Calculated properties

Q: What does r2SCAN give for Co2CdGe2 (C2/m)?
A: The density of states within about 0.4 eV of the Fermi level is 0.883 states/eV per atom.

Q: What does SCAN+rVV10 give for InGeGaTe3 (C2)?
A: The density of states within about 0.4 eV of the Fermi level is 0.381 states/eV per atom.

Task: estimate the PBEsol result for In5N2PAs2 (Imm2).
Answer: density of states within about 0.4 eV of the Fermi level 0.056 states/eV per atom, shear modulus (Hill average) 32.52 GPa, Young's modulus (Hill average) 85.30 GPa, Poisson's ratio (Hill average) 0.311, Vickers hardness (empirical estimate) 4.911 GPa and longitudinal speed of sound in a polycrystal 4.452 km/s

Task: estimate the TM result for MgWSe4 (P2/c).
Answer: density of states within about 0.4 eV of the Fermi level 0.260 states/eV per atom

Q: What does PBEsol give for Nb2MoAl9 (Fmmm)?
A: The density of states within about 0.4 eV of the Fermi level is 0.336 states/eV per atom, the shear modulus (Hill average) is 98.43 GPa, the Young's modulus (Hill average) is 238.5 GPa, the highest zone-centre vibration of the computed cell is 393.8 cm⁻¹, the Poisson's ratio (Hill average) is 0.212 and the longitudinal speed of sound in a polycrystal is 7.547 km/s.

Task: estimate the rMS-RPBEl result for SrPt2Al9 (P6/mmm) (lattice parameters set to SrCo2Al9 values).
Answer: density of states within about 0.4 eV of the Fermi level 0.352 states/eV per atom

Task: estimate the PBEsol+SOC result for hcp Ag (P63/mmc).
Answer: density of states within about 0.4 eV of the Fermi level 0.296 states/eV per atom

Task: estimate the r2SCAN result for BaSr2ZrAl2O9 (P-3m1).
Answer: density of states within about 0.4 eV of the Fermi level 0.619 states/eV per atom

Task: estimate the PBEsol result for Zr6Ag3AlIn2 (Cmmm).
Answer: density of states within about 0.4 eV of the Fermi level 0.755 states/eV per atom, shear modulus (Hill average) 46.83 GPa, Young's modulus (Hill average) 123.4 GPa, highest zone-centre vibration of the computed cell 261.2 cm⁻¹, energy of mixing from Zr2AgAl and Zr2AgIn in the P4/mmm structure 7.258 meV/atom and Poisson's ratio (Hill average) 0.317

Q: What does LDA give for Zr5MoC2N4 (P-6m2)?
A: The density of states within about 0.4 eV of the Fermi level is 0.381 states/eV per atom.

Task: estimate the PBEsol+SOC result for BaCd2CuO4 (Amm2).
Answer: density of states within about 0.4 eV of the Fermi level 0.267 states/eV per atom

Task: estimate the r2SCAN result for InSb-IV (Cmcm) (uniaxial strain ∥ [001]: +2.4%, transverse dimensions constant).
Answer: density of states within about 0.4 eV of the Fermi level 0.384 states/eV per atom and uniaxial stress, positive in tension 0.778 GPa

Q: What does r2SCAN give for ReTiMo2Te8 (Pmm2)?
A: The density of states within about 0.4 eV of the Fermi level is 0.475 states/eV per atom, the spin polarisation near the Fermi level is 9.60 % and the largest spin moment on one atom is 0.544 μB.

Task: estimate the HSE06 result for ZnCuIr4Sn4 (C2/m).
Answer: density of states within about 0.4 eV of the Fermi level 0.353 states/eV per atom and energy of mixing from ZnIr2Sn2 and CuIr2Sn2 in the P-3m1 structure -2.443 meV/atom

Task: estimate the LDA result for Pd9InSb2 (P-3m1) ([0001]–[1-100] shear strain: +2.25%).
Answer: density of states within about 0.4 eV of the Fermi level 0.369 states/eV per atom, energy relative to the unstrained cell 1.358 meV/atom and shear stress 1.229 GPa

Task: estimate the PBEsol result for Cd2GeSiAs4 (I-42m).
Answer: density of states within about 0.4 eV of the Fermi level 0.228 states/eV per atom, shear modulus (Hill average) 23.80 GPa, Young's modulus (Hill average) 63.27 GPa, elastic constant C11 78.35 GPa, elastic constant C12 51.75 GPa and elastic constant C13 50.16 GPa